DFT results

Compound	System	Theory	Remark	Result
polar orthorhombic (Pca21) Hf0.5Zr0.5O2 with La on 12.5% of the cation sites, Ce on 6.25% of the cation sites and compensating vacancies on 3.12% of the O sites	stress-free, one quasi-random Hf13Zr13La4Ce2O62 cell, single domain, axis 1 the long one and 3 along the polarization as counted from fluorite	r2SCAN	not checked against measurements; the polar phase is strongly distorted	elastic constant C11 314 GPa; elastic constant C22 363 GPa; elastic constant C33 362 GPa; elastic constant C23 132 GPa; elastic constant C13 108 GPa; elastic constant C12 121 GPa
Gd-doped wurtzite GaN with Gd on 4.17% of cation sites	stress-free, one quasi-random Ga46Gd2N48 cell, single domain	PBEsol	not checked against measurements	elastic constant C11 322 GPa; elastic constant C12 126 GPa; elastic constant C13 99 GPa; elastic constant C33 348 GPa; elastic constant C44 84 GPa
Gd-doped wurtzite GaN with Gd on 16.7% of cation sites	(0001) film at 0% biaxial strain, one quasi-random Ga40Gd8N48 cell, single domain	r2SCAN	not checked against measurements	elastic constant C11 281 GPa; elastic constant C12 127 GPa; elastic constant C13 109 GPa; elastic constant C33 286 GPa; elastic constant C44 74 GPa
wurtzite GaN with Sc on 45.8% of the cation sites	stress-free, one quasi-random Ga26Sc22N48 cell, single domain	PBEsol	not checked against measurements	elastic constant C11 259 GPa; elastic constant C12 140 GPa; elastic constant C13 125 GPa; elastic constant C33 172 GPa; elastic constant C44 73 GPa
Mg-Hf co-doped wurtzite GaN with 25% Mg and 25% Hf on the cation sites	stress-free, one quasi-random Ga24Mg12Hf12N48 cell, single domain	r2SCAN+rVV10	not checked against measurements	elastic constant C11 260 GPa; elastic constant C12 130 GPa; elastic constant C13 116 GPa; elastic constant C33 176 GPa; elastic constant C44 77 GPa
Mg-Ta co-doped wurtzite AlN with 4.17% Mg and 2.08% Ta on the cation sites	stress-free, one quasi-random Al45Mg2TaN48 cell, single domain	LDA	not checked against measurements	elastic constant C11 378 GPa; elastic constant C12 142 GPa; elastic constant C13 115 GPa; elastic constant C33 339 GPa; elastic constant C44 111 GPa
germanium-doped wurtzite Al<sub>0.67</sub>Sc<sub>0.33</sub>N (6.25% of the cation sites) with 2.08% compensating cation vacancies	stress-free, one quasi-random Al28Sc16Ge3N48 cell, single domain	r2SCAN+rVV10	not checked against measurements	elastic constant C11 294 GPa; elastic constant C12 142 GPa; elastic constant C13 123 GPa; elastic constant C33 202 GPa; elastic constant C44 96 GPa
wurtzite Zn0.67Mg0.33O with Sn on 4.17% of the cation sites and compensating vacancies on 4.17% of the cation sites	stress-free, one quasi-random Zn28Mg16Sn2O48 cell, single domain	r2SCAN	not checked against measurements	elastic constant C11 184 GPa; elastic constant C12 109 GPa; elastic constant C13 90 GPa; elastic constant C33 100 GPa; elastic constant C44 45 GPa
Ga-doped wurtzite Al<sub>0.67</sub>Sc<sub>0.33</sub>N with Ga on 16.7% of cation sites	(0001) film at +3% biaxial strain, one quasi-random Al24Sc16Ga8N48 cell, single domain	r2SCAN+rVV10	not checked against measurements	elastic constant C11 280 GPa; elastic constant C12 131 GPa; elastic constant C13 124 GPa; elastic constant C33 157 GPa; elastic constant C44 116 GPa
polar orthorhombic (Pca2_1) HfO<sub>2</sub>, Ta on 12.5% of cation sites, compensating cation vacancies on 3.12% of cation sites	stress-free, one quasi-random Hf27Ta4O64 cell, single domain, axis 1 the long one and 3 along the polarization as counted from fluorite	r2SCAN	not checked against measurements	elastic constant C11 349 GPa; elastic constant C22 382 GPa; elastic constant C33 381 GPa; elastic constant C23 121 GPa; elastic constant C13 97 GPa; elastic constant C12 127 GPa
Sc-doped wurtzite GaN with Sc on 41.7% of cation sites	(0001) film at -3% biaxial strain, one quasi-random Ga28Sc20N48 cell, single domain	r2SCAN	not checked against measurements	elastic constant C11 296 GPa; elastic constant C12 156 GPa; elastic constant C13 133 GPa; elastic constant C33 284 GPa; elastic constant C44 58 GPa
Sc,Cl-codoped polar orthorhombic ZrO<sub>2</sub> (Pca2₁) with Sc on 3.12% of cation sites and Cl on 1.56% of anion sites	stress-free, one quasi-random Zr31ScO63Cl cell, single domain, axis 1 the long one and 3 along the polarization as counted from fluorite	r2SCAN	not checked against measurements	elastic constant C11 340 GPa; elastic constant C22 372 GPa; elastic constant C33 363 GPa; elastic constant C23 119 GPa; elastic constant C13 92 GPa; elastic constant C12 128 GPa
polar o-HfO<sub>2</sub> with 6.25% of the cations replaced by Si	(001) film at -3% biaxial strain, one quasi-random Hf30Si2O64 cell, single domain, axis 1 the long one and 3 along the polarization as counted from fluorite	r2SCAN+rVV10	not checked against measurements	elastic constant C11 478 GPa; elastic constant C22 392 GPa; elastic constant C33 390 GPa; elastic constant C23 165 GPa; elastic constant C13 144 GPa; elastic constant C12 214 GPa
Al/Ta co-substituted Pca2₁ ZrO<sub>2</sub> (Al on 6.25% of cation sites, Ta on 6.25% of cation sites)	(001) film at 0% biaxial strain, one quasi-random Zr28Al2Ta2O64 cell, single domain, axis 1 the long one and 3 along the polarization as counted from fluorite	r2SCAN	not checked against measurements	elastic constant C11 284 GPa; elastic constant C22 372 GPa; elastic constant C33 382 GPa; elastic constant C23 127 GPa; elastic constant C13 82 GPa; elastic constant C12 104 GPa
Zn-Ge co-doped wurtzite AlN with 12.5% Zn and 12.5% Ge on the cation sites	stress-free, one quasi-random Al36Zn6Ge6N48 cell, single domain	r2SCAN	not checked against measurements	elastic constant C11 377 GPa; elastic constant C12 132 GPa; elastic constant C13 100 GPa; elastic constant C33 375 GPa; elastic constant C44 108 GPa
In-doped wurtzite Al<sub>0.67</sub>Sc<sub>0.33</sub>N with In on 4.17% of cation sites	stress-free, one quasi-random Al30Sc16In2N48 cell, single domain	r2SCAN	not checked against measurements	elastic constant C11 304 GPa; elastic constant C12 145 GPa; elastic constant C13 130 GPa; elastic constant C33 210 GPa; elastic constant C44 99 GPa
Zn-W co-doped wurtzite AlN with 25% Zn and 8.33% W on the cation sites	stress-free, one quasi-random Al32Zn12W4N48 cell, single domain	r2SCAN+rVV10	not checked against measurements; the gap is narrow, which makes responses unsure	elastic constant C11 311 GPa; elastic constant C12 124 GPa; elastic constant C13 104 GPa; elastic constant C33 307 GPa; elastic constant C44 87 GPa
lanthanum- and germanium-doped Pca2_1 ZrO<sub>2</sub> with the two dopants on 6.25% and 3.12% of the cation sites respectively and 1.56% of the O sites vacant for charge compensation	stress-free, one quasi-random Zr29La2GeO63 cell, single domain, axis 1 the long one and 3 along the polarization as counted from fluorite	r2SCAN	not checked against measurements	elastic constant C11 313 GPa; elastic constant C22 364 GPa; elastic constant C33 367 GPa; elastic constant C23 127 GPa; elastic constant C13 107 GPa; elastic constant C12 124 GPa
polar orthorhombic (Pca21) ZrO2 with Sn on 18.8% of the cation sites	stress-free, one quasi-random Zr26Sn6O64 cell, single domain, axis 1 the long one and 3 along the polarization as counted from fluorite	HSE06	not checked against measurements	elastic constant C11 138 GPa; elastic constant C22 358 GPa; elastic constant C33 341 GPa; elastic constant C23 109 GPa; elastic constant C13 4 GPa; elastic constant C12 58 GPa
Zn-Ti co-doped wurtzite GaN with 4.17% Zn and 4.17% Ti on the cation sites	stress-free, one quasi-random Ga44Zn2Ti2N48 cell, single domain	PBEsol	not checked against measurements	elastic constant C11 331 GPa; elastic constant C12 130 GPa; elastic constant C13 98 GPa; elastic constant C33 362 GPa; elastic constant C44 87 GPa
Gd/Nb co-substituted Pca2₁ Hf<sub>0.5</sub>Zr<sub>0.5</sub>O<sub>2</sub> (Gd on 12.5% of cation sites, Nb on 12.5% of cation sites)	stress-free, one quasi-random Hf12Zr12Gd4Nb4O64 cell, single domain, axis 1 the long one and 3 along the polarization as counted from fluorite	r2SCAN+rVV10	not checked against measurements	elastic constant C11 326 GPa; elastic constant C22 368 GPa; elastic constant C33 347 GPa; elastic constant C23 117 GPa; elastic constant C13 93 GPa; elastic constant C12 126 GPa
Sc-doped wurtzite GaN with Sc on 12.5% of cation sites	stress-free, one quasi-random Ga42Sc6N48 cell, single domain	HSE06	not checked against measurements	elastic constant C11 333 GPa; elastic constant C12 135 GPa; elastic constant C13 110 GPa; elastic constant C33 333 GPa; elastic constant C44 91 GPa
In-doped wurtzite AlN with In on 16.7% of cation sites	(0001) film at -3% biaxial strain, one quasi-random Al40In8N48 cell, single domain	r2SCAN	not checked against measurements	elastic constant C11 413 GPa; elastic constant C12 174 GPa; elastic constant C13 112 GPa; elastic constant C33 435 GPa; elastic constant C44 94 GPa
polar o-Hf<sub>0.5</sub>Zr<sub>0.5</sub>O<sub>2</sub> with 6.25% of the cations replaced by Ti	(111) film at +3% biaxial strain, one quasi-random Hf15Zr15Ti2O64 cell, single domain, axis 1 the long one and 3 along the polarization as counted from fluorite	LDA	not checked against measurements; linear only in small strains	elastic constant C11 216 GPa; elastic constant C22 341 GPa; elastic constant C33 355 GPa; elastic constant C23 93 GPa; elastic constant C13 44 GPa; elastic constant C12 55 GPa
Mg/W co-substituted Pca2₁ Hf<sub>0.5</sub>Zr<sub>0.5</sub>O<sub>2</sub> (Mg on 3.12% of cation sites, W on 3.12% of cation sites)	stress-free, one quasi-random Hf15Zr15MgWO64 cell, single domain, axis 1 the long one and 3 along the polarization as counted from fluorite	HSE06	not checked against measurements	elastic constant C11 315 GPa; elastic constant C22 396 GPa; elastic constant C33 389 GPa; elastic constant C23 123 GPa; elastic constant C13 84 GPa; elastic constant C12 119 GPa
barium-doped ZrO<sub>2</sub> in the polar Pca2_1 phase, Ba on 6.25% of cation sites with compensating V_O on 3.12% of O sites	(001) film at -2% biaxial strain, one quasi-random Zr30Ba2O62 cell, single domain, axis 1 the long one and 3 along the polarization as counted from fluorite	r2SCAN+rVV10	not checked against measurements	elastic constant C11 392 GPa; elastic constant C22 312 GPa; elastic constant C33 344 GPa; elastic constant C23 121 GPa; elastic constant C13 122 GPa; elastic constant C12 166 GPa
scandium-doped Hf<sub>0.5</sub>Zr<sub>0.5</sub>O<sub>2</sub> in the polar Pca2_1 phase, Sc on 6.25% of cation sites with compensating V_O on 1.56% of O sites	(001) film at 0% biaxial strain, one quasi-random Hf15Zr15Sc2O63 cell, single domain, axis 1 the long one and 3 along the polarization as counted from fluorite	LDA	not checked against measurements	elastic constant C11 400 GPa; elastic constant C22 397 GPa; elastic constant C33 390 GPa; elastic constant C23 137 GPa; elastic constant C13 132 GPa; elastic constant C12 166 GPa
hexagonal wurtzite Al<sub>0.75</sub>Sc<sub>0.25</sub>N having Zn on 18.8% of its cation sites and compensating vacancies on 6.25% of its N sites	stress-free, one quasi-random Al27Sc12Zn9N45 cell, single domain	r2SCAN	not checked against measurements	elastic constant C11 258 GPa; elastic constant C12 125 GPa; elastic constant C13 108 GPa; elastic constant C33 189 GPa; elastic constant C44 80 GPa
polar orthorhombic (Pca21) HfO2 with Ce on 12.5% of the cation sites	(111) film at -2% biaxial strain, one quasi-random Hf28Ce4O64 cell, single domain, axis 1 the long one and 3 along the polarization as counted from fluorite	r2SCAN	not checked against measurements	elastic constant C11 396 GPa; elastic constant C22 411 GPa; elastic constant C33 405 GPa; elastic constant C23 149 GPa; elastic constant C13 137 GPa; elastic constant C12 166 GPa
In-doped wurtzite AlN with In on 8.33% of cation sites	(0001) film at +3% biaxial strain, one quasi-random Al44In4N48 cell, single domain	r2SCAN+rVV10	not checked against measurements	elastic constant C11 333 GPa; elastic constant C12 97 GPa; elastic constant C13 103 GPa; elastic constant C33 288 GPa; elastic constant C44 122 GPa
polar o-HfO<sub>2</sub> with 6.25% of the cations replaced by Ce	(001) film at -2% biaxial strain, one quasi-random Hf30Ce2O64 cell, single domain, axis 1 the long one and 3 along the polarization as counted from fluorite	LDA	not checked against measurements	elastic constant C11 471 GPa; elastic constant C22 418 GPa; elastic constant C33 433 GPa; elastic constant C23 163 GPa; elastic constant C13 162 GPa; elastic constant C12 215 GPa
In-doped wurtzite AlN with In on 16.7% of cation sites	stress-free, one quasi-random Al40In8N48 cell, single domain	r2SCAN	not checked against measurements	elastic constant C11 363 GPa; elastic constant C12 132 GPa; elastic constant C13 103 GPa; elastic constant C33 359 GPa; elastic constant C44 105 GPa